First-principles data

ZB GaAs, (Te$_{As}$–Ga$_{As}$) defect complex, net charge -1 e by r2SCAN (remark: such values missed their lab check; one k-point can split like atoms by about 0.3 eV) => initial-state As 3d core-level shift (CLS) in binding energy vs. pristine bulk, mean over 2 atoms 3.5 Å from the defect centre -0.30 eV, initial-state As 3d core-level shift (CLS) in binding energy vs. pristine bulk, mean over 4 atoms 5.3 Å from the defect centre -0.36 eV, initial-state As 3d core-level shift (CLS) in binding energy vs. pristine bulk, mean over 2 atoms 5.4 Å from the defect centre -0.04 eV, ΔE$_B$(As 3d) w.r.t. perfect bulk (initial-state approx., 1 atom, 6.0 Å from defect center) -0.38 eV